Simulation summary

Crystal & System & Functional & Remark & Result \\
\hline
AlGaSb$_{2}$ (110) contacted by NbIr & - & r2SCAN & - & specific interface energy γ$_{i}$ 0.63 J/m^2 \\
Im-3m Cr(111) on Fm-3m Mg2Sn(111) & - & r2SCAN+rVV10 & this method failed a lab check: work of separation & interfacial work of separation 2.02 J/m^2 \\
a-Ho$_{0.6}$Dy$_{0.4}$O$_{1.5}$/GaN gate stack & - & dielectric-dependent PBE0 & a learned potential made the glass; 4f levels left out & theoretical insulator band gap 5.370 eV \\
C (100) (Fd-3m)/Ru (10-11) (P6$_{3}$/mmc) junction & - & r2SCAN+rVV10 & carriers leaked into the film; this method missed its lab check & out-of-plane static dielectric constant of the film 5.88 \\
Al_Si at the MoSi$_{2}$(110)/Si(111) interface & sheet concentration of 1.95×10¹⁴ atoms/cm² & HSE06 & an idealized interface; the same calculation in r2SCAN failed its lab check & n-type SBH modulation by the interfacial dopant, relative to the undoped contact 0.24 eV \\
LaBi (100) (Fm-3m)/MgWO$_{4}$ (010) (P2/c) junction & - & r2SCAN+rVV10 & - & smallest cross-interface atomic separation 2.71 Å; interface dipole Δ 0.37 eV \\
Pt (111) deposited on Re-ended ReB$_{2}$ (0001) & - & r2SCAN+rVV10 & - & interfacial work of separation 5.94 J/m^2; contact angle 0 °; interfacial separation 2.10 Å \\
junction between AlGaAs (62.5% Al) and GaAs, strained to GaAs (001) & - & HSE06 + spin-orbit coupling & - & band offset CBM(GaAs) − CBM(Al$_{0.625}$Ga$_{0.375}$As) -0.289 eV; band offset VBM(Al$_{0.625}$Ga$_{0.375}$As) − VBM(GaAs) -0.361 eV; theoretical band gap of Al$_{0.625}$Ga$_{0.375}$As 1.955 eV; theoretical band gap of GaAs 1.304 eV \\
BeS (110) (F-43m)/Sc$_{2}$O$_{3}$ (110) (Ia-3) junction & - & r2SCAN+rVV10 & - & interfacial work of separation 1.89 J/m^2; smallest cross-interface atomic separation 1.57 Å; interface dipole Δ 2.74 eV \\
AlAs (001) contacted by RhSi & - & r2SCAN & - & specific interface energy γ$_{i}$ 1.27 J/m^2 \\
TiSi$_{2}$ (010) (Fddd)/ZnSnAs$_{2}$ (110) (I-42d) junction & - & r2SCAN+rVV10 & - & smallest cross-interface atomic separation 2.33 Å; interface dipole Δ -0.04 eV \\
PdCoO$_{2}$ (01-12) (R-3m)/BaSb$_{2}$O$_{6}$ (11-20) (P-31m) junction & - & r2SCAN+rVV10 & - & smallest cross-interface atomic separation 1.84 Å; interface dipole Δ -0.41 eV \\